First-principles data

[r²SCAN+SOC] (010) AgCu2AuSn2 surface (Cmcm, orthorhombic), t_film = 6.3 Å: theoretical band gap Eg = 0.00 eV